Simulation summary

| crystal | system | functional | remark | result |
|---|---|---|---|---|
| MoO(C<sub>2</sub>H<sub>5</sub>)Cl<sub>2</sub>* → MoOCl<sub>2</sub>* + C<sub>2</sub>H<sub>5</sub>* on Mo(110) | - | harmonic transition-state theory on rev-vdW-DF2 | this method missed its lab check on barriers; the saddle is mainly another motion than the bond's breaking; further bonds break past the saddle | log10 k<sub>fwd</sub> (s⁻¹) at 200 °C 9.1; log10 k<sub>fwd</sub> (s⁻¹) at 300 °C 9.7; log10 k<sub>fwd</sub> (s⁻¹) at 400 °C 10.0; common logarithm of the rate constant of the back reaction in s⁻¹ per site, at 300 °C and unit coverages 7.4 |
| reaction Ru(cymene)(chd)* → Ru(cyclo[C(CH(CH3)2)CHCHC(CH2)CHCH])(chd)* + H* on Ru(0001) precovered with 0.6 cymene per nm² | 1.59 nm² cell, chd: 1,3-cyclohexadiene, cymene: p-cymene | harmonic transition-state theory on rev-vdW-DF2 | this method missed its lab check on clean surfaces' barriers; may be too fast, as any rise to the separated fragments isn't counted | log10 k<sub>fwd</sub> (s⁻¹) at 200 °C 9.2; log10 k<sub>fwd</sub> (s⁻¹) at 300 °C 9.8; log10 k<sub>fwd</sub> (s⁻¹) at 400 °C 10.3 |
| CCHCHC(C)O* → CCHCHCO* + C* on Ir(211) | - | harmonic transition-state theory on rev-vdW-DF2 | this method missed its lab check on barriers; the barrier may be far too high, as the path may not begin at the reactant's lowest pose | log10 k<sub>fwd</sub> (s⁻¹) at 200 °C -2.6; log10 k<sub>fwd</sub> (s⁻¹) at 300 °C 0.3; log10 k<sub>fwd</sub> (s⁻¹) at 400 °C 2.4; common logarithm of the rate constant of the back reaction in s⁻¹ per site, at 300 °C and unit coverages -1.2 |
| the reaction RhF* → Rh* + F* on Rh(111) precovered with 4.0 I per nm² | 1.01 nm² cell | harmonic transition-state theory on r2SCAN+rVV10//rev-vdW-DF2 | the same calculation in rev-vdW-DF2 missed its lab check on clean surfaces' barriers; the saddle has no imaginary mode on a rigid slab; the slab's lower magnetic state isn't used | log10 k<sub>fwd</sub> (s⁻¹) at 200 °C 7.5; log10 k<sub>fwd</sub> (s⁻¹) at 300 °C 8.2; log10 k<sub>fwd</sub> (s⁻¹) at 400 °C 8.8; common logarithm of the rate constant of the back reaction in s⁻¹ per site, at 300 °C and unit coverages 10.0 |
| decomposition of adsorbed Al(CH₃CH(CH₂)CH₃)Cl₂ to adsorbed AlCl₂ and CH₃CH(CH₂)CH₃ on aluminum-terminated Al₃Ta(110) | - | harmonic transition-state theory on rev-vdW-DF2 | this method missed its lab check on barriers | log10 k<sub>fwd</sub> (s⁻¹) at 200 °C 6.8; log10 k<sub>fwd</sub> (s⁻¹) at 300 °C 7.8; log10 k<sub>fwd</sub> (s⁻¹) at 400 °C 8.5; common logarithm of the rate constant of the back reaction in s⁻¹ per site, at 300 °C and unit coverages 12.3; log10 of the probability of reaction per surface impingement from the gas at 300 °C 0.0 |
| *CHCHO → *C<sub>2</sub>H<sub>2</sub> + *O over Ni(111) | - | harmonic transition-state theory on RPBE//rev-vdW-DF2 | - | log10 k<sub>fwd</sub> (s⁻¹) at 200 °C 0.2; log10 k<sub>fwd</sub> (s⁻¹) at 300 °C 2.4; log10 k<sub>fwd</sub> (s⁻¹) at 400 °C 3.9; common logarithm of the rate constant of the back reaction in s⁻¹ per site, at 300 °C and unit coverages -1.8 |
| Pt(CH<sub>3</sub>)(CO) dissociation into Pt(CH<sub>3</sub>) and CO on the Si-terminated (011) surface of PtSi (lattice axes b < a < c) | - | harmonic transition-state theory on rev-vdW-DF2 | this method missed its lab check on barriers; a pose with a barely broken bond is lower | log10 k<sub>fwd</sub> (s⁻¹) at 200 °C 2.3; log10 k<sub>fwd</sub> (s⁻¹) at 300 °C 4.1; log10 k<sub>fwd</sub> (s⁻¹) at 400 °C 5.4 |
| Al(iPr-amd)(CH<sub>3</sub>)* → Al(CH<sub>3</sub>)* + iPr-amd* on Al/Co-terminated CoAl(110) | iPr-amd: N,N'-diisopropylacetamidinate | harmonic transition-state theory on optB88-vdW//rev-vdW-DF2 | the same calculation in rev-vdW-DF2 missed its lab check on barriers | log10 k<sub>fwd</sub> (s⁻¹) at 200 °C 4.7; log10 k<sub>fwd</sub> (s⁻¹) at 300 °C 5.8; log10 k<sub>fwd</sub> (s⁻¹) at 400 °C 6.5; common logarithm of the rate constant of the back reaction in s⁻¹ per site, at 300 °C and unit coverages 6.8 |